Calculated properties

Calculations on CaMgPd₂Ga₂ [P3̄m1, trigonal] with r2SCAN yield a resistivity times mean free path, ρλ (along c) of 21.66 10⁻¹⁶ Ω m². Calculations on tetragonal PbTiO₃ ([100]–[001] shear strain: +1.2%) with HSE06 yield a theoretical smallest direct gap of 3.881 eV. Calculations on Ti₄GaN₂S [P6̄m2, hexagonal] with HSE06 yield a volume of 12.4 Å³/atom. Calculations on MnPd₂Pb [Fm3̄m, cubic] (+2.4% biaxial strain parallel to (001)) with r2SCAN+SOC yield a density of states within about 0.2 eV of the Fermi level of 0.462 states/eV per atom, a largest spin moment on one atom of 4.238 μB and a largest orbital moment on one atom, in size of 0.007 μB. Calculations on SrTiSb [I4/mmm, tetragonal] (-0.5% biaxial strain parallel to (110)) with MACE-MPA-0 (machine-learned potential) yield a lowest optical phonon at the zone centre (negative if imaginary) of 72.36 cm⁻¹. With r2SCAN, we obtain for Ti6Sn2O [P-3m1] a density of states within about 0.2 eV of the Fermi level of 0.847 states/eV per atom. Calculations on InB₄P₄Sb [I4̄, tetragonal] with PBEsol yield a long-wavelength refractive index (mean over directions) of 3.486. Calculations on K₅AuBr₄ [C2/m, monoclinic] with r2SCAN yield a static dielectric constant of 5.1. Calculations on PbSn₂ZnS₄ [Cm, monoclinic] (+3% biaxial strain parallel to (100)) with PBEsol yield a lowest optical phonon at the zone centre (negative if imaginary) of 44.41 cm⁻¹. With MACE-MPA-0 (machine-learned potential), we obtain for Ni₃PtN [Pm3̄m, cubic] a volume of 10.9 Å³/atom. With HSE06, we obtain for Ti₆Ga₂C [Fm3̄m, cubic] a theoretical band gap of 0.00 eV. With HSE06, we obtain for Cu₂PbO₂ [C2/c, monoclinic] (remark: doubtful: it includes the strain energy of another functional's geometry) a formation energy of -0.75 eV/atom. Calculations on Bi₂S₂Se [R3̄m, rhombohedral] with LDA yield a mean electron effective mass of 0.17 m_e. With r2SCAN, we obtain for Zr₂BTe [R3̄m, rhombohedral] a phonon-limited resistivity at 300 K of 31.9 μΩ cm. Calculations on rock-salt HfN (uniaxial [111] strain of -1.2%) with PBEsol+SOC yield a density of states within about 0.2 eV of the Fermi level of 0.291 states/eV per atom, a mean Fermi velocity of 10.95 10⁵ m/s, an energy relative to the unstrained cell of 1.773 meV/atom and a uniaxial stress, positive in tension of -4.074 GPa. Calculations on TiSe₃ [P2₁/m, monoclinic] with r2SCAN-L (remark: doubtful: it includes the strain energy of another functional's geometry) yield a formation energy of -0.90 eV/atom. With AM05, we obtain for NbNi₂ [Immm, orthorhombic] a density of states within about 0.2 eV of the Fermi level of 0.722 states/eV per atom and a mean Fermi velocity of 3.933 10⁵ m/s. With r2SCAN, we obtain for TiNiCuAl [F4̄3m, cubic] an elastic constant C44 of 109.8 GPa, a Poisson's ratio (Hill average) of 0.310, a longitudinal speed of sound in a polycrystal of 6.408 km/s, a transverse speed of sound in a polycrystal of 3.362 km/s and an elastic Debye temperature of 477.2 K. Calculations on Cu3In [I4/mmm] with r2SCAN+rVV10 yield a density of states within about 0.2 eV of the Fermi level of 0.262 states/eV per atom and a mean Fermi velocity of 12.90 10⁵ m/s. Calculations on SrCaNi₂Ag₂Si₄ [C222, orthorhombic] with HISS yield a density of states within about 0.4 eV of the Fermi level of 0.358 states/eV per atom, a shear modulus (Hill average) of 49.35 GPa, a Young's modulus (Hill average) of 126.7 GPa, a highest zone-centre vibration of the computed cell of 372.0 cm⁻¹, a Poisson's ratio (Hill average) of 0.284 and a longitudinal speed of sound in a polycrystal of 5.492 km/s. Calculations on YSi2TaO8 [I-4m2] with GW (G0W0@r2SCAN) yield a theoretical smallest direct gap of 5.694 eV. With rVV10, we obtain for CaBiSbF8 [Cm] a mean electron effective mass of 1.92 m_e. Calculations on In₂GaAlO₆ [P6̄m2, hexagonal] with r2SCAN yield a lattice constant a of 3.293 Å, a lattice constant c of 11.97 Å, a density of 6.237 g/cm³, a mean distance to the nearest neighbour of 1.962 Å, a shortest distance from O to its first shell of neighbours of 1.867 Å and a longest distance from O to its first shell of neighbours of 2.183 Å. With r2SCAN, we obtain for HfZr₂Cu [P4/mmm, tetragonal] (+1.6% biaxial strain parallel to (001)) a strain normal to the (001) plane of -1.894 %.